SiO$_{2}$ (space group Cc), +0.8% biaxial strain in the (010) plane by mBEEF -> calculated band gap 6.15 eV [expt.: unstrained SiO2 (amorphous, fused silica): band gap = 9.0 eV (298 K)]
HfZrRu$_{2}$As$_{2}$ (space group P$\bar{4}$m2) by r2SCAN+SOC -> calculated band gap 0.00 eV